{"formula": "Ca2YZn3", "sg": "P4/mmm", "xc": "PBEsol", "remark": "without LO-TO splitting", "ω_max(Γ) [cm-1]": 177}
{"formula": "K2CaMgAs2", "sg": "P-4m2", "xc": "PBEsol", "average volume per atom [Å³/atom]": 29.2}